According to PBE0-D3(BJ)/SMD//B3LYP-D4, the aqueous cleavage of the Si-Si bond of SiH2F-SiH3 (a cluster model of silicon) by HF2⁻ with NH4⁺ (3 further explicit waters, etchant at 1 mol/L, its parts already together, associative path) (remark: this method missed its lab check; the change with temperature is unreliable) has a per-bond log10 TST rate (rate in s⁻¹) for 1 M preassociated etchant at T = 80 °C of 0.5.
According to harmonic transition-state theory on r²SCAN+rVV10//rev-vdW-DF2, Al(C<sub>2</sub>H<sub>5</sub>)<sub>3</sub>* → Al(C<sub>2</sub>H<sub>5</sub>)<sub>2</sub>* + C<sub>2</sub>H<sub>5</sub>* over Al<sub>3</sub>Sc(111) terminated by Al and Sc, I precoverage 5.2 nm⁻² (simulation cell of 1.16 nm² in the surface plane) (remark: the same calculation in rev-vdW-DF2 missed its lab check on clean surfaces' barriers; the saddle has no imaginary mode on a rigid slab; any barrier to entering the layer is left out; may be too fast, as any rise to the separated fragments isn't counted) has a decadic logarithm of the reactive sticking coefficient at 300 °C in the absence of blocking by the layer of -4.0.
At the PBEsol on HSE06 geometries level, the (Be<sub>Ga</sub> + O<sub>As</sub>) complex in zincblende GaAs (F-43m) (charge -1, spin 1/2, about Cs symmetry, nucleus: Ga with 3 As at 2.46 Å, with the most spin) (remark: this charge is never the stable one; the isotropic part lacks core polarization) shows a ⁶⁹Ga isotropic hyperfine coupling of 1315 MHz and a b(⁶⁹Ga) (axial hf term, A∥ = a + 2b) of 60.6 MHz.
According to PBE0-D3(BJ)//ωB97X-D3(BJ), the gas-phase protolysis NbH3Cp2 + HCOOH → NbH3(HCOO)Cp + CpH (remark: the same calculation in ωB97M-V missed its lab check on activation energies; part of the path wasn't followed, so the barrier may be higher) has an activation enthalpy ΔH‡ at 298 K for the singlet pathway from isolated reactants of 151.1 kJ/mol.
At the HSE06 level, polar orthorhombic (Pca21) Hf0.5Zr0.5O2 with Ga on 3.12% of the cation sites and F on 1.56% of the anion sites (stress-free, one quasi-random Zr16Hf15GaO63F cell, single domain, axis 1 the long one and 3 along the polarization as counted from fluorite) (remark: not checked against measurements) shows a C44 of 88 GPa, a C55 of 79 GPa and a C66 of 121 GPa.
According to r²SCAN+rVV10, the band of the Si-O stretch of OH bonded to Si (mixed with the bend of OH bonded to Si; motion of the slab's own bonds; 5 modes per cell) at the reacting site before the step O-H* + RuCp2 → O-Ru(C5H5)* + CpH on α-cristobalite SiO<sub>2</sub>(101) slab bearing 4.9 single silanols (≡Si-OH) per square nanometer of surface (lateral cell size 1.6 nm²) (remark: such values missed their lab check in r2SCAN+rVV10) has a position of the band's lowest-lying mode in the harmonic approximation of 891 1/cm and a harmonic frequency ω of the band's highest-frequency mode of 957 1/cm.
According to ωB97M-V//ωB97X-D3(BJ), gaseous CrO2(OEt)2 (name: diethoxodioxochromium) has an anion relaxation energy (E<sub>relaxed</sub> − E<sub>neutral</sub> geometry) of -0.73 eV.
According to RPBE//rev-vdW-DF2, CHCHCHCHCCH* dissociation to CHCCHCHCCH* + H* at the (110) surface of tungsten (remark: not checked against measurements) has a reaction energy with each species adsorbed separately of -1.23 eV.
At the HSE06-D3(BJ)//r²SCAN+rVV10 level, the ligand transfer F* + HI → I* + HF, which hands I to a top Hf atom (originally bonded to 6 F) on amorphous HfF4 (1.39 nm² cell) (remark: r2SCAN+rVV10 missed its lab check on barriers; one site of one small amorphous model) shows an activation energy from the adsorbed state of 0.60 eV, an E<sub>TS</sub> relative to the separated reactants of 0.12 eV, a barrier for the reverse step, starting from the adsorbed products of 0.32 eV and an overall energy barrier, desorption included (largest energy rise from any state to any later state) of 0.63 eV.
At the G0W0@ωB97X-D3(BJ)//ωB97X-D3(BJ) level, gaseous MoClBr (name: bromochloromolybdenum) (remark: not checked against measurements) shows a binding energy of occupied level 13 counted down from the HOMO, degenerate levels counted once of 23.6 eV and a binding energy of occupied level 14 counted down from the HOMO, degenerate levels counted once of 24.4 eV.
According to HSE06 (partly with r²SCAN force constants) + T-matrix and Boltzmann transport, Pb<sub>Ga</sub> in monoclinic Ga<sub>2</sub>O<sub>3</sub> (octahedral Ga site, +1 charge state, free-carrier scattering neglected, directionally averaged) (remark: the same calculation in r2SCAN missed its lab check on dopants that give free carriers; the defect's scattering is probably a little low) has a defect concentration at which κ<sub>latt</sub>(300 K) is 10% below its defect-free value of 3e+19 cm⁻³ and a defect concentration at which κ<sub>latt</sub>(300 K) is 50% below its defect-free value of 6.7e+20 cm⁻³.
At the RPBE on r²SCAN geometries level, a knocked-on oxygen atom in HfO<sub>2</sub> (monoclinic baddeleyite, a < b < c, β = 99°, bonded to 3 Hf, 192-atom supercell at 0 K, recoil along [1 -0.98 0.34], 17° from pointing at a bonded neighbour, impact parameter 0.6 Å to the Hf atom 2.0 Å ahead, single trajectory at 42.8 eV recoil energy) (remark: not checked against measurements; the pseudopotentials are a few % off in the closest collision) shows a trajectory maximum of E<sub>pot</sub> − E<sub>pot</sub>(perfect crystal) of 31.89 eV.
At the PBEsol on rescaled r²SCAN geometries level, O<sub>i</sub> in tetragonal Nb<sub>4</sub>N<sub>3</sub> (I4/mmm) (energetically most favorable site, gaseous O<sub>2</sub> as the O reservoir) (remark: not checked against measurements; the lowest interstitial has a host atom off its site, which may take a high barrier to reach; in the undisturbed crystal it would dissolve less, bind to vacancies more strongly and perhaps move faster) shows an E<sub>sol</sub> (no ZPE) of -2.67 eV and an energy of dissolution (r2SCAN ZPVE included) of -2.65 eV.
At the r²SCAN level, substitutional As on the Si site at the Si-core vacancy-type Frank partial in hexagonal SiC (P6<sub>3</sub>mc) (4H, 1/4[0001] Burgers vector, ⟨11-20⟩ line, (0001) fault, lowest core configuration found, one defect per 12.3 Å of dislocation line) (remark: not checked against measurements) shows a core-site defect level (+1/0) above bulk E<sub>v</sub> of 1.16 eV and a core-site defect level (0/-1) above bulk E<sub>v</sub> of 1.57 eV.
At the r²SCAN level, an O atom (bonded to 1 In and 2 Ga; 3.98 Å from the defect) at interstitial H (charge -1; as a hydroxyl; nearest metals Ga at 2.4 Å, In at 2.6 Å, Ga at 2.7 Å, Ga at 2.8 Å and Ga at 3.1 Å) in amorphous In-Ga oxide (In:Ga = 1:2) (remark: such values missed their lab check; a learned potential made the glass; metals trap two of the electrons, and in HSE06 such forms are almost never as stable as charge +1; includes a lasting rearrangement of the glass) shows a NQCC C_Q for ¹⁷O of 4.89 MHz and an EFG asymmetry parameter η of 0.48.
At the LAK on r²SCAN geometries level, an O atom (bonded to 2 In and 1 Ga; 3.82 Å from the defect) at an O vacancy holding two H (charge +2; as one H on metal and a hydroxyl; the missing O was bonded to 2 In and 2 Ga; nearest metals Ga at 2.0 Å, In at 2.3 Å, Ga at 2.3 Å, In at 3.0 Å and In at 3.3 Å) in amorphous ternary oxide containing indium and gallium in a mole ratio of 1 to 1 (remark: such values missed their lab check; a learned potential made the glass) shows a NQCC C_Q for ¹⁷O of 5.51 MHz.